Simulation summary

According to hybrid DFT (HSE06), Fe on Ga's site next to a vacancy of N in wurtzite GaN (space group P63mc) (charge +1, spin 5/2, about Cs symmetry, nucleus: Ga with 4 N at 1.94 to 1.95 Å, 3.2 Å from the atom with the most spin) (remark: the isotropic part lacks core polarization) has an A_iso(⁶⁹Ga) of 12.5 MHz and a ⁶⁹Ga anisotropic hyperfine parameter b (A∥ = a + 2b) of 1.26 MHz.